Calculated properties

compound	space group	case	theory	result
CsBiF6 (cesium hexafluorobismuthate)	R-3, rhombohedral	(11-20) slab, 12.0 Å thick layer	GGA-PBE	VBM depth below vacuum 9.60 eV
GaBP2	P-4m2	-	rev-vdW-DF2	theoretical largest energy gap near the Fermi level 0.305 eV; theoretical occupied-unoccupied gap 0.305 eV